Q: What does PW91 give for corundum-type titanium sesquioxide (under biaxial strain of +2% in the (101̄0) plane)?
A: The theoretical E_gap is 0.00 eV.
In the lab, unstrained Ti2O3 (R-3c) shows a band gap of 0.1 eV.

Q: What does MACE-MPA-0 (machine-learned potential) give for Ag₂AuNbO₄ (P6̄m2, hexagonal)?
A: The formation enthalpy is -0.91 eV/atom.

Q: What does DFT (PBE) give for TmMn₆S₈ (P1, triclinic)?
A: The formation enthalpy is -1.01 eV/atom.

Q: What does DFT-LDA give for Hf₈Al₂C₃N₃ (P3̄m1, trigonal)?
A: The density of electronic states g(E) within roughly 0.4 eV on either side of the Fermi level is 0.345 states/eV per atom.

Task: estimate the WC result for B2 NiAl (Pm-3m) (at 1.5 GPa).
Answer: theoretical E_gap 0.00 eV
As measured, NiAl (CsCl structure, Pm-3m) at ambient pressure has a band gap of 0 eV (metallic, no gap).

Task: estimate the DFT (r2SCAN) result for rock-salt hafnium mononitride (Fm3̄m, cubic).
Answer: C44 126.8 GPa, isotropic Poisson ratio (VRH) 0.258, speed of sound (longitudinal, polycrystalline) 6.092 km s⁻¹, transverse elastic wave velocity in the polycrystal 3.479 km s⁻¹ and elastic Debye temperature θ_D 510.3 K
As measured, it has a C44 of 150 GPa (rock salt), a Poisson's ratio of 0.25 (cubic) and a Debye temperature of 421 K (B1, calorimetric, computed per mole of metal atoms, not per mole of all atoms, low-temperature specific heat).

Q: What does DFT (PBE) give for LiNbO3-type zinc metatitanate (R3c, rhombohedral) (uniaxial strain ε = +0.5% along [11̄00])?
A: The mean atomic volume is 10.7 Å³ per atom.

Task: estimate the DFT (PBEsol) result for praseodymium cuprate (Pr₂CuO₄) (I4/mmm, tetragonal) (shear strain of +2.4% between the [100] and [001] directions).
Answer: magnetization M 0.50 Bohr magnetons per atom

Task: estimate the rev-vdW-DF2 result for MoCrS2Se2 (P3m1) (+2.4% biaxial strain in the (0001) plane).
Answer: energy difference ΔE with respect to the unstrained lattice 13.02 meV per atom and avg. in-plane stress (+ = tension) 4.777 GPa

Q: What does DFT (PBEsol) give for Sc3Ta3Al2N2 (Amm2)?
A: The density of electronic states g(E) within roughly 0.2 eV on either side of the Fermi level is 0.556 states/eV per atom.

Task: estimate the PET-OMat-S (machine-learned potential) result for HfSeTe (P3m1, trigonal) (remark: doubtful: it includes the strain energy of another functional's geometry).
Answer: formation enthalpy -1.06 eV/atom

Task: estimate the DFT (r2SCAN) result for Mg₃Zn₃Ga₄N₈ (C2, monoclinic).
Answer: mean atomic volume 11.7 Å³ per atom